Compound; Symmetry; System; Functional; Remark; Result
bare W(110) slab; -; O atom (bonded to C, and to 2 W of the surface) of intact adsorbed acetic acid, surface concentration Γ = 0.88 nm⁻²; r2SCAN ΔSCF on r2SCAN+rVV10 geometries; "not checked against measurements; at best metastable, as a reacted form is lower"; "O 1s BE shift (after adding the work function of the surface without adsorbates, reference: O attached to C in AcOH vapor) -1.71 eV; O 1s CLS in the initial-state approximation, relative to O bonded to C in gas-phase AcOH, after addition of the adsorbate-free slab's work function 2.45 eV; O 1s BE shift due to final-state effects, referenced to O bound to C in AcOH vapor (WF of the adsorbate-free surface added to the BE) -4.16 eV"
In-Zn-O in the amorphous phase (In:Zn at. ratio 1:1); -; "O atom (bonded to 3 In and 1 Zn; 3.23 Å from the defect) at an O vacancy holding one H (charge +1; as H on metal; the missing O was bonded to 3 In and 1 Zn; nearest metals In at 2.0 Å, In at 2.3 Å, In at 2.5 Å, Zn at 2.6 Å and Zn at 2.6 Å)"; r²SCAN; "such values missed their lab check; a learned potential made the glass"; "C_Q(¹⁷O) 2.19 MHz; electric field gradient asymmetry parameter 0.86"
the gas-phase reaction Al(N(CH3)2)2Cl → Al(N(CH3)2)(CH3N)Cl + CH3; -; -; r2SCAN-D4//PBE0-D3(BJ); not checked against measurements; molar enthalpy of reaction at 298 K 326.7 kJ/mol
dissociation of adsorbed CH3OH into adsorbed CH3 and OH on the Si-terminated TaSi2(10-12) surface; -; -; harmonic transition-state theory on r2SCAN+rVV10//rev-vdW-DF2; "the same calculation in rev-vdW-DF2 missed its lab check on barriers; a structure isn't fully relaxed; a lower path, on which other bonds change too, may exist"; "log10 k_fwd (s⁻¹) at 200 °C 4.1; log10 k_fwd (s⁻¹) at 300 °C 5.8; log10 k_fwd (s⁻¹) at 400 °C 7.1; log10 of the reverse rate coefficient in s⁻¹ per surface site at 300 °C, for unit coverages of the reacting species -11.2; log10 of the reaction probability per gas-surface collision at 300 °C -5.1"
amorphous Ga-Zn oxide (Ga:Zn = 1:5); -; "Zn atom (neighbours O at 1.92, 1.95, 1.95 and 2.18 Å; nearest metal Zn at 2.84 Å; 3.42 Å from the defect) at an O vacancy (charge +2; the missing O was bonded to 4 Zn; nearest metals Zn at 2.3 Å, Zn at 2.7 Å, Zn at 2.8 Å, Zn at 3.4 Å and Zn at 3.7 Å)"; HSE06 ΔSCF on r2SCAN geometries; "not checked against measurements; a learned potential made the glass; without the cell's charged background, about 0.2 eV higher per unit of positive charge"; core-electron binding energy shift ΔCEBE of Zn 2p from the Zn mean in the defect-free film -0.19 eV
hexagonal tantalum nitride (TaN); No. 187; vacancy-assisted titanium migration, at a Ta lattice site with a paired Ta vacancy, rich limits bounded by the pure elements or by spontaneously forming vacancies, no competing compounds included; r²SCAN; "this method missed its lab check; a lower path may be missing; diffusion in real samples may be far faster"; "activation energy for diffusion including vacancy formation in the tantalum-rich limit 7.19 eV; activation energy for diffusion including vacancy formation in the nitrogen-rich limit 4.54 eV"
hydroxylated monoclinic ZrO2(-111), with 4.5 bridging OH per nm²; -; reaction O-H* + HfCp(NMe2)3 → O-Hf(NMe2)3* + CpH (HfCp(NMe2)3 = (cyclopentadienyl)tris(dimethylamido)hafnium), 1.33 nm² cell, gas at 10 Pa; transition-state theory on HSE06-D3(BJ)//r2SCAN+rVV10; "r2SCAN+rVV10 missed its lab check on sticking probabilities; a lower, reacted state exists; includes a rearrangement of the surface; other bonds change too; with estimated vibrations"; log10[k(250 °C)/s⁻¹] for the adsorbed precursor state reacting 7.8
gas-phase dissociative electron attachment e⁻ + YCl2(OMe) → YCl(OMe) + Cl⁻; -; -; PBE0-D3(BJ)//ωB97X-D3(BJ); not checked against measurements; thermodynamic threshold (T = 0 K) 1.69 eV
a shorted capacitor of tetragonal (P4mm) BaTiO3 (001) between RuO2-ended SrRuO3(001) electrodes; -; 17 cation planes thick, ending in BaO, cubic perovskite SrRuO3 strained to fit the film, abrupt single-domain model, with Sr in place of all the outermost cations at its top interface, polarized away from the top interface, planes counted from the interface that the polarization points away from; r2SCAN+rVV10; not checked against measurements; "out-of-plane polar cation–anion displacement δz in cation plane 1 0.06 angstrom; out-of-plane polar cation–anion displacement δz in cation plane 2 0.09 angstrom; out-of-plane polar cation–anion displacement δz in cation plane 3 0.07 angstrom; out-of-plane polar cation–anion displacement δz in cation plane 4 0.08 angstrom; out-of-plane polar cation–anion displacement δz in cation plane 5 0.06 angstrom; out-of-plane polar cation–anion displacement δz in cation plane 6 0.08 angstrom"
cubic rhodium metal (Rh); No. 225; interstitial B at the coherent twin boundary on (111); RPBE on r2SCAN geometries; not checked against measurements; "ΔE_seg, most favourable site in the fault, negative values favouring segregation 0.196 eV; ΔE_seg (most favorable site near the fault, negative = segregation favored) 0.023 eV"
Os(C5H5)2 crystal; -; molecular crystal, space group Pnma, 4 formula units per primitive cell, hypothetical packing copied from the Ru analogue; r2SCAN+rVV10//rev-vdW-DF2; "the same calculation in rev-vdW-DF2 missed its lab check on differences between like compounds; melting and decomposition are ignored"; "log10 VP (Pa, 25 °C) -2.0; log10 VP (Pa, 50 °C) -0.7; log10 VP (Pa, 100 °C) 1.3; log10 VP (Pa, 150 °C) 2.8; sublimation point at 1 Torr 398 K"
amorphous Si2N2O; -; reaction Si-O + H2 → Si-H + H-O of one molecule with one Si-O bond, at one 1.64 Å bond picked as typical, with the attacked Si bonded to 1 O and 3 N, and the leaving O to 2 Si at an angle of 157° to the bond, at the transition state; r2SCAN+rVV10; a learned potential made the glass; "net charge on the attacked Si by Bader partitioning 3.06 e; Bader charge of the leaving oxygen -1.51 e; Bader effective charge of the attacking H atom from the molecule -0.54 e; QTAIM charge of the transferred H atom 0.46 e"